| formula | case | method | remark | result |
|---|---|---|---|---|
| O vacancy with extra F near the In-terminated InAs(001)/Al2O3 interface | 0.4 Å into the amorphous Al2O3 from interface 1, the upper cation-terminated (001) face of InAs against Al2O3 | r²SCAN | one site in one model; includes a wider rearrangement of the stack; a lower structure may be missing; not checked against measurements | binding energy (positive if bound) relative to interstitial F 3.4 Å into the amorphous Al2O3 (Fermi level at the VBM of InAs) 1.99 eV; binding energy (positive if bound) relative to interstitial F 3.4 Å into the amorphous Al2O3 (Fermi level at mid-gap of InAs) 1.99 eV; binding energy (positive if bound) relative to interstitial F 3.4 Å into the amorphous Al2O3 (Fermi level at the CBM of InAs) 1.99 eV |
| gaseous ScCp2(SiH3)⁻ | doublet, anion of: bis(cyclopentadienyl)(silyl)scandium | ωB97X-D3(BJ) | - | Hirshfeld charge on the Sc atom 0.21 e; least positive Hirshfeld charge on one cyclopentadienyl ligand -0.38 e; most positive Hirshfeld charge on one cyclopentadienyl ligand -0.37 e; Hirshfeld charge on the silyl ligand -0.46 e; Hirshfeld spin population on the Sc atom 0.72; Hirshfeld spin population on each cyclopentadienyl ligand 0.13 |